r²SCAN gives lithium orthoniobate (Li₃NbO₄) (P2/c) an upper limit of the electrochemical stability window vs. Li of 3.50 V, a Li capacity of the first oxidation step of 302 mAh/g and a gravimetric lithium storage capacity in the initial reduction step of 60 mAh/g.
GGA-PBE predicts that KLi₅O₃ (Pmma) has an E_form of -1.5 eV per atom.
HSE gives K₂Pd₃S₄ (Fddd) a theoretical E_gap of 2.2 eV.
r2SCAN+D4 predicts that NOCl2 (P21) has an E_form of -0.1 eV per atom.
r²SCAN predicts that Y₂BiAs (I4₁/amd) has a net magnetization of 0.0 Bohr magnetons per atom.
r2SCAN+U gives Sr₃LaCrTc₃O₁₂ (P1) a decomposition energy (negative if stable) of 11 meV/atom.
G0W0 from r2SCAN gives CaBeSiO₄ (P1̄) a theoretical E_g,dir − E_g (G0W0, no excitonic effects) of 0.03 eV.
r2SCAN+rVV10 predicts that KBaSb (P6̄2m) has a net magnetization of 0.0 Bohr magnetons per atom.
r²SCAN predicts that CdTiTeO₆ (P312) has an E_form of -1.9 eV per atom.
r²SCAN predicts that TaMnGe (Pnma) has an incompressibility of 182 GPa.
r2SCAN+U predicts that FeCrO3 (P21/c) has a mass density of 5.21 g/cm3 and a decomposition energy (negative if stable) of 12 meV/atom. In the lab, FeCrO3 (R-3c) shows a density of 5 g/cm³.
r²SCAN gives NiHg₇OF (C2/m) a net magnetization of 0.0 Bohr magnetons per atom.
r2SCAN+rVV10 predicts that Ta₉W₄Os₃S₂ (P4mm) has a mass density of 16.74 g/cm3, a decomposition energy (negative if stable) of 91 meV/atom, an E_coh of 8.21 eV per atom and an electronic DOS g(E_F) of 0.37 per eV per atom.
HSEsol predicts that Ba₂HfSnO₆ (Fm3̄m) has an E_form of -3.0 eV per atom.
r²SCAN predicts that Cu₂HgS₂ (C2) has an incompressibility of 28 GPa, a modulus of rigidity of 9 GPa and a modulus of elasticity of 24 GPa.
r²SCAN gives Ba₃GeSi₂O₉ (P1) a net magnetization of 0.0 Bohr magnetons per atom.